Relaxed structures from a DFT study of an N vacancy near the interface of Si3N4 on GaN(1-100)

They can include metastable forms and reference structures, such as a clean host or a free molecule. Learned potentials proposed many of the starting structures, and made any amorphous part.

A periodic cell (Ga80H18N149Si50, charge +2, net moment 1 μB), relaxed in r2SCAN:
297
Lattice="12.7344 0 0 0 10.3688 0 -0.7444 -0.0573 24.4299" pbc="T T T"
H 7.819 9.897 0.009
Ga 4.727 2.31 0.345
Ga 11.014 2.413 0.541
Ga 7.853 2.534 0.479
Ga 4.746 7.559 0.565
N 1.467 9.564 0.59
Ga 1.54 2.474 0.685
N 1.447 4.524 0.697
N 10.913 9.661 0.692
N 10.938 4.427 0.766
N 7.749 4.544 0.762
Ga 1.363 7.645 0.839
N 4.829 9.557 0.776
Ga 10.938 7.696 0.937
Ga 7.847 7.691 1.017
N 7.857 9.627 0.99
N 6.279 1.944 1.53
N 9.409 1.921 1.547
N 3.083 7.06 1.545
Ga 12.604 10.302 1.533
N 3.191 1.877 1.561
N 12.616 1.888 1.559
Ga 3.129 10.248 1.587
Ga 3.032 5.132 1.671
Ga 12.553 5.1 1.701
Ga 6.195 5.124 1.767
Ga 9.384 5.091 1.774
N 6.173 7.035 1.752
N 12.54 7.059 1.811
Ga 6.266 10.356 1.759
Ga 9.437 10.356 1.76
N 9.401 7.031 1.894
Ga 3.091 2.51 3.434
Ga 6.23 2.523 3.439
Ga 12.584 2.507 3.447
N 3.042 9.659 3.421
N 12.584 9.682 3.41
Ga 9.4 2.522 3.464
N 3.03 4.471 3.473
N 6.194 4.464 3.545
N 12.565 4.459 3.511
Ga 3.048 7.705 3.467
N 9.376 4.46 3.566
Ga 6.168 7.729 3.572
Ga 12.563 7.726 3.596
N 6.216 9.682 3.553
N 9.418 9.68 3.558
Ga 9.39 7.721 3.664
N 1.469 1.893 4.35
N 4.648 1.895 4.397
N 7.808 1.897 4.392
N 10.998 1.893 4.391
Ga 1.425 5.114 4.425
N 1.462 7.071 4.409
N 4.584 7.07 4.446
Ga 1.44 10.308 4.362
Ga 4.606 10.316 4.426
Ga 11.025 10.314 4.432
Ga 4.599 5.118 4.456
Ga 7.789 5.126 4.482
Ga 10.982 5.111 4.473
N 7.757 7.078 4.484
N 10.99 7.066 4.517
Ga 7.812 10.32 4.461
Ga 1.433 2.528 6.232
N 1.42 9.672 6.202
N 4.583 9.679 6.244
Ga 4.615 2.54 6.262
Ga 7.787 2.537 6.266
Ga 10.979 2.525 6.265
N 1.423 4.482 6.254
N 4.593 4.491 6.277
N 7.764 4.485 6.293
N 10.958 4.475 6.295
Ga 1.425 7.715 6.264
Ga 4.582 7.725 6.291
Ga 7.756 7.723 6.319
Ga 10.96 7.713 6.336
N 7.787 9.675 6.267
N 10.995 9.669 6.258
N -0.151 1.89 7.179
N 3.016 1.907 7.176
N 6.196 1.914 7.201
N 9.383 1.896 7.183
Ga -0.173 5.11 7.2
Ga 3.005 5.13 7.21
Ga 6.178 5.135 7.227
Ga 9.354 5.117 7.226
N -0.164 7.066 7.188
N 2.997 7.082 7.195
N 6.163 7.089 7.217
N 9.347 7.07 7.215
Ga -0.15 10.305 7.182
Ga 2.99 10.321 7.166
Ga 6.185 10.329 7.157
Ga 9.389 10.311 7.166
Ga -0.169 2.513 9.049
Ga 9.366 2.53 9.045
Ga 3.006 2.563 9.031
N -0.191 4.465 9.03
N 3.004 4.512 9.049
Ga -0.215 7.705 9.02
Ga 2.976 7.737 9.025
N -0.161 9.661 9.015
N 2.981 9.693 8.996
N 6.171 9.705 8.965
N 9.362 9.659 8.973
Ga 6.187 2.572 9.065
N 6.164 4.515 9.059
N 9.31 4.478 9.056
Ga 9.304 7.706 9.055
Ga 6.153 7.75 9.056
Ga 4.587 0.017 9.863
Ga 10.924 5.077 9.941
N 10.91 7.03 9.91
N 1.375 7.075 9.921
Ga 7.776 10.332 9.869
Ga 10.952 10.269 9.904
N 1.441 1.893 9.989
N 7.782 1.927 9.994
N 10.966 1.855 9.963
N 4.575 1.976 10.005
Ga 1.395 5.116 9.957
Ga 7.726 5.139 10.041
Ga 4.594 5.16 10.011
N 4.554 7.111 9.963
N 7.712 7.089 10.017
Ga 1.416 10.308 9.983
N 7.762 9.671 11.638
N 4.62 9.774 11.639
N 10.887 4.385 11.744
Ga 10.822 7.633 11.733
Ga 1.292 7.731 11.718
N 10.943 9.574 11.689
Ga 10.967 2.443 11.821
Ga 1.46 2.516 11.833
N 1.403 4.46 11.783
Ga 4.488 7.816 11.759
N 1.431 9.69 11.846
Ga 7.803 2.586 11.858
Ga 4.572 2.666 11.869
N 7.652 4.54 11.907
N 4.605 4.612 11.882
Ga 7.646 7.749 11.875
Ga 6.236 0.045 12.543
N 6.177 1.964 12.647
N -0.31 6.95 12.594
Ga 9.356 10.133 12.634
N -0.101 1.851 12.746
Ga -0.247 4.954 12.687
N 2.849 7.106 12.678
Ga -0.232 10.241 12.749
Ga 3.139 -0.027 12.756
N 9.377 1.724 12.806
Ga 9.325 4.95 12.788
Ga 2.937 5.173 12.751
N 9.258 6.939 12.753
N 5.993 7.369 12.926
N 3.038 1.936 12.995
Ga 6.107 5.299 13.042
H 6.174 2.142 13.653
N 3.821 9.176 14.142
H 11.94 9.923 14.138
Si 2.641 7.995 14.189
N 8.942 9.203 14.234
N -0.395 4.052 14.335
Si -0.324 7.411 14.254
Si 5.44 8.57 14.334
Si -0.145 2.399 14.44
N 9.25 3.876 14.385
N 3.144 4.375 14.419
Si 9.255 7.544 14.427
N 6.361 9.98 14.382
Si 9.558 2.188 14.528
N 1.022 8.454 14.575
Si 2.897 2.692 14.651
N 10.862 7.502 14.928
N 5.972 5.016 15.012
N 11.148 1.784 15.144
Si 7.857 10.04 15.223
N 1.367 2.212 15.381
N 0.258 6.28 15.381
H 11.158 0.853 15.547
N 8.387 6.336 15.488
Si 4.425 4.476 15.551
N 2.829 7.144 15.645
N 8.554 1.23 15.67
N 5.555 7.595 15.736
Si -0.426 4.841 15.827
N 4.237 2.722 15.873
Si 9.118 4.693 15.856
H 10.923 7.312 15.92
Si 6.729 6.314 16.025
Si 1.227 7.447 16.05
H 7.274 3.498 16.345
N 10.719 4.881 16.523
Si 4.151 7.174 16.627
N 7.657 9.075 16.612
H 6.696 8.748 16.674
N 2.136 0.16 16.812
N 8.142 3.576 16.881
N 4.184 5.443 17.028
Si 1.528 1.799 17.099
H 1.548 4.876 17.064
N 0.603 4.536 17.209
Si 8.559 1.904 17.323
Si 4.347 2.318 17.53
N 0.69 8.038 17.516
Si 0.937 9.747 17.748
N 6.554 6.281 17.87
H 9.778 9.727 17.897
N 11.947 9.987 17.878
N 4.696 0.671 18.036
N 3.764 8.221 17.963
Si 3.331 9.94 18.017
Si 10.768 5.397 18.124
Si 8.363 9.464 18.093
N 0.153 2.044 18.242
N 2.759 2.528 18.157
N 10.018 2.144 18.293
Si 5.287 5.212 18.302
N 10.741 7.104 18.306
N 7.616 0.708 18.399
Si 11.961 8.258 18.412
N 5.366 3.44 18.477
Si 11.425 1.081 18.672
Si 0.292 3.743 18.679
H 2.418 6.156 18.827
N 9.252 5.136 18.975
Si 6.065 0.366 19.098
N 8.193 8.059 19.118
N 1.971 9.922 19.141
N 11.524 4.282 19.236
Si 3.362 7.172 19.284
Si 6.529 7.478 19.34
Si 9.927 3.543 19.418
Si 9.364 6.859 19.382
N 5.879 9.088 19.567
N 4.883 6.333 19.744
Si 2.619 2.835 19.845
H 7.574 4.28 19.828
N 1.516 4.159 19.896
N -0.238 8.4 20.024
Si 5.676 3.018 20.123
H 5.059 9.066 20.171
N 11.044 0.507 20.359
Si 1.377 8.993 20.407
N 5.733 1.34 20.551
N 7.068 3.832 20.593
N 2.716 7.938 20.661
H -0.604 3.327 20.934
N 4.106 3.48 20.902
N 2.067 1.718 20.962
N 9.511 2.866 20.97
N 9.807 6.84 21.021
Si 11.84 9.537 21.139
H 10.478 6.083 21.172
N 6.685 7.096 21.199
H 2.714 1.003 21.259
H 7.455 6.429 21.325
Si 1.889 4.93 21.399
N 3.663 4.84 21.463
Si 10.656 1.734 21.575
N -0.591 2.558 21.598
Si 5.083 6.122 21.672
N 0.681 9.768 21.783
Si 8.078 3.249 21.893
Si 0.991 2.282 22.164
Si 5.893 0.993 22.295
Si 2.695 7.571 22.333
N 1.476 6.301 22.364
Si 9.817 7.799 22.404
H 11.704 3.902 22.482
N 10.995 9.041 22.508
N 1.421 3.872 22.634
Si 6.99 8.281 22.571
N 5.739 4.832 22.697
N 8.552 9.009 22.678
N 5.809 9.573 22.668
N 7.113 2.107 22.902
Si 4.306 3.895 22.85
N 8.55 4.568 22.931
N 11.616 4.846 22.894
N 4.199 7.047 22.904
N 2.678 9.128 23.118
N 4.404 1.145 23.225
N 10.182 1.307 23.204
Si 0.513 5.158 23.439
Si 1.2 10.046 23.367
Si 9.883 10.007 23.4
Si 4.231 9.829 23.484
N 1.049 1.354 23.564
Si 10.087 5.131 23.602
Si 7.102 5.289 23.625
N 9.997 6.795 23.736
N 7.018 6.992 23.713
H 0.118 6.734 24.008

A periodic cell (Ga80H18N149Si50, charge +1), relaxed in r2SCAN:
297
Lattice="12.7344 0 0 0 10.3688 0 -0.7444 -0.0573 24.4299" pbc="T T T"
H 7.816 9.892 0.01
Ga 4.726 2.307 0.32
Ga 7.837 2.552 0.487
Ga 11.012 2.42 0.552
Ga 4.732 7.57 0.617
N 1.464 9.559 0.591
Ga 1.553 2.495 0.688
N 1.494 4.533 0.713
N 10.912 9.657 0.693
N 10.935 4.429 0.783
N 7.697 4.547 0.775
N 4.827 9.564 0.777
Ga 1.378 7.63 0.857
Ga 10.936 7.686 0.942
Ga 7.826 7.675 1.028
N 7.854 9.62 0.99
N 6.271 1.938 1.526
N 9.403 1.921 1.547
Ga 12.607 10.303 1.528
N 3.196 1.874 1.56
N 12.62 1.89 1.558
Ga 3.262 5.086 1.616
N 3.077 7.067 1.565
Ga 3.127 10.252 1.59
Ga 5.967 5.081 1.699
Ga 12.589 5.095 1.699
Ga 9.342 5.085 1.772
N 6.175 7.035 1.761
N 12.539 7.056 1.813
Ga 6.266 10.356 1.759
Ga 9.431 10.354 1.755
N 9.396 7.028 1.893
Ga 3.093 2.53 3.43
Ga 6.224 2.544 3.431
Ga 12.585 2.51 3.444
N 3.041 9.659 3.425
N 12.583 9.682 3.41
Ga 9.395 2.525 3.46
N 3.025 4.478 3.484
N 6.192 4.474 3.542
N 12.565 4.459 3.515
Ga 3.045 7.694 3.458
N 9.372 4.46 3.569
Ga 6.168 7.718 3.563
Ga 12.563 7.724 3.594
N 6.214 9.681 3.555
N 9.416 9.68 3.557
Ga 9.385 7.719 3.66
N 1.468 1.893 4.35
N 4.647 1.895 4.398
N 7.804 1.898 4.389
N 10.997 1.894 4.39
Ga 1.44 5.112 4.407
N 1.458 7.074 4.416
Ga 1.443 10.31 4.357
Ga 4.605 10.318 4.421
Ga 11.023 10.315 4.425
Ga 4.597 5.109 4.453
Ga 7.767 5.125 4.459
Ga 10.98 5.112 4.46
N 4.582 7.069 4.452
N 7.757 7.08 4.489
N 10.987 7.068 4.517
Ga 7.807 10.321 4.455
Ga 1.433 2.534 6.224
N 1.419 9.675 6.204
N 4.582 9.681 6.246
Ga 4.614 2.544 6.254
Ga 7.785 2.543 6.255
Ga 10.978 2.529 6.258
N 1.419 4.487 6.256
N 4.592 4.492 6.289
N 7.764 4.489 6.29
N 10.956 4.478 6.293
Ga 1.424 7.715 6.258
Ga 4.581 7.725 6.283
Ga 7.755 7.724 6.313
Ga 10.959 7.714 6.33
N 7.787 9.678 6.268
N 10.993 9.671 6.258
N -0.153 1.893 7.179
N 3.014 1.909 7.177
N 6.196 1.916 7.201
N 9.381 1.899 7.181
Ga -0.174 5.112 7.191
Ga 3.002 5.131 7.204
Ga 6.178 5.136 7.221
Ga 9.351 5.119 7.215
N -0.167 7.069 7.19
N 2.995 7.085 7.197
N 6.163 7.092 7.22
N 9.346 7.074 7.217
Ga -0.151 10.308 7.176
Ga 2.989 10.323 7.161
Ga 6.184 10.331 7.151
Ga 9.388 10.314 7.16
Ga -0.17 2.517 9.042
Ga 9.364 2.534 9.038
Ga 3.005 2.567 9.024
N -0.193 4.468 9.029
Ga -0.216 7.708 9.016
Ga 2.975 7.74 9.02
N -0.162 9.664 9.015
N 2.981 9.696 8.997
N 6.171 9.708 8.965
N 9.362 9.663 8.973
Ga 6.186 2.575 9.058
N 3.002 4.515 9.052
N 6.165 4.518 9.06
N 9.309 4.482 9.055
Ga 9.304 7.709 9.05
Ga 6.152 7.753 9.051
Ga 4.586 0.02 9.859
Ga 10.923 5.08 9.936
N 10.91 7.034 9.912
N 1.373 7.078 9.922
Ga 7.775 10.335 9.865
Ga 10.951 10.272 9.9
N 1.44 1.896 9.989
N 7.782 1.93 9.994
N 10.965 1.859 9.962
N 4.575 1.979 10.004
Ga 1.393 5.118 9.953
Ga 7.726 5.141 10.036
Ga 4.594 5.162 10.006
N 4.554 7.114 9.963
N 7.712 7.093 10.018
Ga 1.415 10.312 9.979
N 7.762 9.675 11.637
N 4.62 9.777 11.638
N 10.886 4.388 11.744
Ga 10.823 7.636 11.731
Ga 1.292 7.734 11.716
N 10.943 9.577 11.689
Ga 10.966 2.446 11.817
Ga 1.46 2.519 11.829
N 1.402 4.463 11.783
Ga 4.488 7.819 11.756
N 1.431 9.692 11.846
Ga 7.802 2.589 11.853
Ga 4.572 2.668 11.864
N 7.653 4.543 11.906
N 4.605 4.615 11.881
Ga 7.645 7.751 11.872
Ga 6.235 0.047 12.541
N 6.176 1.966 12.646
N -0.31 6.952 12.595
Ga 9.356 10.135 12.632
N -0.102 1.855 12.746
Ga -0.248 4.956 12.686
Ga 2.937 5.174 12.749
N 2.849 7.108 12.678
Ga -0.232 10.244 12.747
Ga 3.139 -0.025 12.754
N 9.377 1.726 12.806
Ga 9.325 4.952 12.786
N 9.258 6.941 12.753
N 5.993 7.371 12.925
N 3.038 1.938 12.993
Ga 6.106 5.3 13.04
H 6.173 2.146 13.651
N 3.821 9.178 14.141
H 11.945 9.928 14.138
Si 2.642 7.996 14.189
N 8.943 9.204 14.233
N -0.393 4.054 14.335
Si -0.323 7.411 14.255
Si 5.44 8.57 14.333
Si -0.143 2.401 14.44
N 9.252 3.877 14.384
N 3.143 4.377 14.418
Si 9.255 7.544 14.427
N 6.361 9.98 14.38
Si 9.558 2.189 14.528
N 1.022 8.454 14.576
Si 2.897 2.693 14.65
N 10.862 7.504 14.928
N 5.973 5.016 15.008
N 11.148 1.786 15.143
Si 7.858 10.04 15.222
N 1.367 2.212 15.381
N 0.259 6.28 15.382
Si 4.425 4.476 15.55
N 8.387 6.336 15.486
H 11.159 0.859 15.553
N 2.83 7.144 15.643
N 8.556 1.23 15.67
N 5.554 7.594 15.733
Si -0.424 4.841 15.83
N 4.237 2.721 15.868
Si 9.12 4.693 15.857
H 10.923 7.315 15.921
Si 6.729 6.314 16.025
Si 1.228 7.447 16.051
H 7.276 3.498 16.351
N 10.72 4.883 16.523
Si 4.151 7.173 16.628
N 7.657 9.073 16.609
H 6.695 8.75 16.674
N 2.136 0.159 16.811
N 8.148 3.574 16.88
N 4.185 5.441 17.024
Si 1.531 1.798 17.102
H 1.548 4.874 17.068
N 0.602 4.533 17.211
Si 8.562 1.902 17.327
Si 4.351 2.317 17.528
N 0.691 8.038 17.515
Si 0.939 9.747 17.751
N 6.556 6.277 17.864
H 9.779 9.723 17.888
N 11.948 9.986 17.879
N 4.699 0.667 18.027
N 3.763 8.22 17.962
Si 3.332 9.939 18.017
Si 10.769 5.395 18.126
Si 8.365 9.46 18.091
N 0.155 2.042 18.244
N 2.763 2.527 18.156
N 10.021 2.143 18.295
Si 5.289 5.208 18.3
N 10.745 7.103 18.307
N 7.618 0.703 18.395
Si 11.965 8.257 18.418
N 5.38 3.434 18.462
Si 11.427 1.077 18.68
Si 0.295 3.741 18.687
H 2.422 6.156 18.824
N 9.254 5.135 18.975
Si 6.065 0.363 19.097
N 8.197 8.054 19.113
N 1.972 9.923 19.14
N 11.525 4.281 19.234
Si 3.364 7.172 19.287
Si 6.532 7.473 19.345
Si 9.93 3.542 19.426
Si 9.369 6.856 19.387
N 5.881 9.084 19.561
N 4.886 6.329 19.737
Si 2.628 2.837 19.85
H 7.582 4.272 19.825
N 1.518 4.157 19.895
N -0.232 8.402 20.026
Si 5.679 3.014 20.117
H 5.08 9.064 20.19
N 11.042 0.501 20.36
Si 1.384 9 20.415
N 5.733 1.334 20.543
N 7.075 3.821 20.587
N 2.716 7.938 20.661
N 4.108 3.485 20.864
N 2.088 1.715 20.971
N 9.515 2.867 20.976
H -0.603 3.346 20.958
N 9.814 6.838 21.023
Si 11.843 9.535 21.145
H 10.48 6.077 21.178
N 6.691 7.09 21.195
H 2.786 1.075 21.328
H 7.455 6.416 21.324
Si 1.891 4.923 21.407
N 3.667 4.825 21.456
Si 10.66 1.733 21.579
N -0.582 2.547 21.584
Si 5.085 6.119 21.675
N 0.682 9.772 21.786
Si 8.075 3.245 21.902
Si 0.998 2.277 22.167
Si 5.887 0.981 22.296
Si 2.701 7.561 22.337
N 1.481 6.296 22.367
Si 9.821 7.793 22.411
H 11.711 3.893 22.51
N 10.998 9.037 22.51
N 1.417 3.867 22.634
Si 6.995 8.269 22.578
N 5.745 4.829 22.683
N 8.557 9.003 22.677
N 5.815 9.557 22.662
N 7.106 2.099 22.898
Si 4.319 3.885 22.852
N 8.547 4.56 22.944
N 11.623 4.836 22.915
N 4.209 7.048 22.892
N 2.674 9.115 23.121
N 4.394 1.115 23.21
N 10.185 1.303 23.204
Si 1.202 10.043 23.375
Si 9.886 10.003 23.403
Si 0.528 5.15 23.464
Si 4.234 9.806 23.482
N 1.052 1.352 23.567
Si 10.088 5.123 23.618
Si 7.09 5.279 23.643
N 10.004 6.789 23.738
N 7.026 6.984 23.714
H 0.127 6.728 24.016

A periodic cell (Ga80H18N149Si50, charge +3), relaxed in r2SCAN:
297
Lattice="12.7344 0 0 0 10.3688 0 -0.7444 -0.0573 24.4299" pbc="T T T"
H 7.841 9.926 0.017
Ga 7.901 2.553 0.446
Si 4.811 2.205 0.468
Ga 11.044 2.417 0.513
Ga 4.787 7.521 0.523
Ga 1.579 2.47 0.616
N 1.495 9.583 0.573
N 10.967 4.434 0.742
N 1.422 4.513 0.666
N 10.929 9.678 0.688
N 7.845 4.557 0.762
Ga 1.361 7.669 0.799
N 4.847 9.521 0.789
Ga 10.962 7.716 0.922
Ga 7.896 7.733 1.021
N 7.879 9.663 1
N 3.34 1.866 1.467
N 9.427 1.939 1.544
N 12.669 1.899 1.539
N 6.231 1.954 1.507
N 3.101 7.058 1.531
Ga 12.624 10.313 1.523
Ga 3.148 10.198 1.57
Ga 12.533 5.11 1.689
Ga 2.793 5.213 1.749
Ga 9.469 0.007 1.768
Ga 9.465 5.109 1.777
N 6.201 7.043 1.761
N 12.562 7.067 1.805
Ga 6.281 10.322 1.775
Ga 6.486 5.202 1.872
N 9.434 7.048 1.901
Ga 3.122 2.498 3.416
Ga 12.607 2.512 3.429
N 3.059 4.461 3.44
N 3.058 9.669 3.411
N 12.602 9.688 3.398
Ga 6.243 2.519 3.462
Ga 9.426 2.533 3.462
N 6.211 4.46 3.544
N 12.585 4.466 3.498
Ga 3.064 7.721 3.477
N 9.401 4.471 3.567
Ga 6.186 7.742 3.595
Ga 12.579 7.733 3.592
N 6.233 9.69 3.564
N 9.437 9.689 3.559
Ga 9.417 7.732 3.674
N 1.501 1.897 4.316
N 4.661 1.897 4.388
N 7.826 1.903 4.377
N 11.024 1.899 4.377
Ga 1.423 5.117 4.445
N 1.482 7.07 4.401
N 4.598 7.077 4.442
Ga 1.45 10.311 4.36
Ga 4.618 10.316 4.437
Ga 11.046 10.32 4.436
Ga 4.615 5.135 4.456
Ga 7.833 5.133 4.518
Ga 11.006 5.118 4.485
N 7.777 7.081 4.484
N 11.014 7.071 4.518
Ga 7.839 10.325 4.471
Ga 1.45 2.524 6.229
N 1.438 4.478 6.25
N 1.432 9.674 6.192
N 4.592 9.679 6.242
Ga 4.625 2.543 6.271
Ga 7.802 2.534 6.274
Ga 10.995 2.526 6.265
N 4.603 4.493 6.261
N 7.777 4.481 6.301
N 10.972 4.475 6.295
Ga 1.437 7.718 6.27
Ga 4.592 7.727 6.305
Ga 7.771 7.727 6.332
Ga 10.976 7.715 6.343
N 7.799 9.678 6.267
N 11.008 9.67 6.254
N -0.134 1.889 7.166
N 3.027 1.905 7.168
N 6.206 1.913 7.192
N 9.397 1.894 7.173
Ga -0.162 5.11 7.21
Ga 3.017 5.13 7.216
Ga 6.186 5.136 7.235
Ga 9.371 5.117 7.239
N -0.149 7.064 7.185
N 3.007 7.081 7.192
N 6.174 7.088 7.214
N 9.361 7.069 7.212
Ga -0.139 10.304 7.186
Ga 2.998 10.319 7.173
Ga 6.196 10.328 7.164
Ga 9.404 10.31 7.173
Ga 9.373 2.527 9.049
Ga 3.011 2.559 9.036
N -0.184 4.46 9.026
N 3.01 4.508 9.044
Ga -0.209 7.702 9.028
Ga 2.981 7.734 9.034
N -0.156 9.657 9.01
N 2.985 9.689 8.992
N 6.175 9.701 8.962
N 9.367 9.655 8.971
Ga -0.162 2.509 9.05
Ga 6.192 2.568 9.072
N 6.167 4.511 9.054
N 9.315 4.474 9.055
Ga 6.158 7.748 9.066
Ga 9.31 7.704 9.063
Ga 4.591 0.012 9.868
Ga 10.93 5.072 9.946
N 10.916 7.025 9.907
N 1.38 7.07 9.921
Ga 7.78 10.328 9.875
Ga 10.956 10.264 9.909
N 1.446 1.887 9.982
N 7.788 1.922 9.989
N 10.972 1.851 9.955
N 4.581 1.971 9.999
Ga 1.401 5.112 9.961
Ga 7.73 5.134 10.046
Ga 4.599 5.155 10.018
N 4.559 7.106 9.962
N 7.717 7.085 10.015
Ga 1.42 10.303 9.988
N 7.76 9.665 11.638
N 4.618 9.765 11.639
N 10.885 4.379 11.74
Ga 10.82 7.628 11.737
Ga 1.29 7.725 11.725
N 10.941 9.567 11.687
Ga 10.964 2.437 11.823
Ga 1.458 2.51 11.832
N 1.401 4.453 11.778
Ga 4.486 7.808 11.767
N 1.429 9.682 11.844
Ga 7.803 2.58 11.864
Ga 4.571 2.659 11.873
N 7.65 4.533 11.902
N 4.602 4.605 11.88
Ga 7.643 7.743 11.883
Ga 6.233 0.036 12.549
N 6.175 1.955 12.645
N -0.312 6.945 12.592
Ga 9.354 10.126 12.638
N -0.107 1.845 12.738
Ga -0.249 4.95 12.687
N 2.846 7.098 12.682
N 9.374 1.716 12.803
Ga 9.323 4.945 12.787
Ga 2.933 5.166 12.754
N 9.255 6.932 12.751
Ga -0.234 10.236 12.751
Ga 3.137 10.332 12.757
N 5.991 7.36 12.927
N 3.033 1.926 12.979
Ga 6.104 5.292 13.048
H 6.17 2.135 13.652
N 3.815 9.168 14.142
H 11.933 9.917 14.137
Si 2.636 7.986 14.198
N 8.929 9.196 14.232
N -0.409 4.047 14.329
Si -0.331 7.41 14.254
Si 5.432 8.562 14.343
Si -0.153 2.393 14.435
N 9.239 3.868 14.377
N 3.132 4.362 14.416
Si 9.244 7.537 14.429
N 6.352 9.971 14.385
Si 9.548 2.182 14.531
Si 2.892 2.676 14.637
N 1.016 8.45 14.578
N 10.853 7.501 14.923
N 5.963 5.006 15.009
N 11.14 1.778 15.139
Si 7.849 10.033 15.227
N 1.357 2.193 15.362
N 0.246 6.278 15.379
H 11.151 0.847 15.544
Si 4.419 4.451 15.543
N 8.372 6.33 15.483
N 8.543 1.223 15.673
N 2.818 7.138 15.656
N 5.542 7.582 15.741
N 4.245 2.685 15.828
Si 9.102 4.687 15.847
Si -0.446 4.839 15.821
H 10.914 7.307 15.915
Si 6.715 6.303 16.031
Si 1.214 7.441 16.055
H 7.249 3.513 16.378
N 10.699 4.886 16.515
Si 4.143 7.148 16.636
N 7.649 9.072 16.617
H 6.691 8.734 16.675
N 2.121 0.157 16.834
N 8.139 3.574 16.877
N 4.171 5.41 17.027
Si 1.518 1.809 17.084
H 1.527 4.862 17.052
N 0.579 4.528 17.195
Si 8.533 1.902 17.325
Si 4.36 2.294 17.492
N 0.673 8.038 17.522
Si 0.917 9.748 17.754
N 6.526 6.264 17.873
H 9.751 9.724 17.939
N 11.93 9.987 17.887
N 3.756 8.206 17.973
Si 3.321 9.922 18.023
N 4.67 0.658 18.06
N 2.754 2.564 18.084
Si 10.733 5.403 18.114
Si 8.331 9.463 18.109
N 0.144 2.051 18.246
N 9.996 2.14 18.292
Si 5.28 5.156 18.299
N 10.705 7.112 18.299
N 7.586 0.705 18.416
N 5.461 3.359 18.379
Si 11.934 8.255 18.406
Si 11.41 1.091 18.663
Si 0.26 3.764 18.675
H 2.426 6.14 18.812
N 9.219 5.143 18.973
Si 6.039 0.371 19.132
N 8.147 8.056 19.131
N 11.487 4.287 19.223
N 1.953 9.904 19.166
Si 3.372 7.141 19.285
Si 9.898 3.548 19.405
Si 9.327 6.862 19.375
Si 6.483 7.469 19.357
N 5.847 9.092 19.606
Si 2.642 2.972 19.741
H 7.544 4.288 19.822
N 4.888 6.314 19.754
N 1.466 4.245 19.869
N -0.266 8.379 20.027
Si 5.631 3.037 20.087
H 5.002 9.07 20.173
N 11.038 0.516 20.359
Si 1.357 8.925 20.398
H 2.039 0.893 20.476
N 4.073 3.743 20.451
N 5.722 1.364 20.597
N 7.032 3.848 20.59
N 2.713 7.898 20.67
N 2.137 1.817 20.884
H -0.592 3.303 20.886
N 9.493 2.874 20.968
N 9.788 6.858 21.014
Si 11.831 9.545 21.127
H 10.473 6.111 21.154
N 6.65 7.112 21.228
H 7.438 6.463 21.347
Si 1.919 4.929 21.381
N 3.687 4.697 21.469
Si 10.652 1.751 21.564
N -0.589 2.565 21.587
Si 5.072 6.024 21.687
N 0.689 9.771 21.754
Si 8.059 3.281 21.876
Si 1.025 2.283 22.092
Si 5.895 1.056 22.316
Si 2.697 7.557 22.34
H 11.707 3.912 22.428
N 1.481 6.291 22.376
Si 9.803 7.818 22.393
N 10.992 9.054 22.505
N 1.426 3.865 22.623
Si 6.965 8.316 22.566
N 8.539 9.04 22.676
N 5.776 9.639 22.702
N 5.789 4.831 22.754
N 7.137 2.118 22.923
N 8.569 4.593 22.916
N 11.619 4.854 22.861
N 4.162 6.963 22.959
N 2.702 9.143 23.105
N 10.193 1.324 23.205
Ga 4.163 4.089 23.326
Si 1.221 10.061 23.327
N 4.42 1.238 23.424
Si 0.509 5.149 23.389
Si 9.884 10.026 23.39
N 1.063 1.359 23.513
Si 4.22 9.866 23.516
Si 10.1 5.149 23.571
Si 7.14 5.338 23.615
N 10 6.812 23.73
N 7.03 7.045 23.734
H 0.114 6.759 23.985
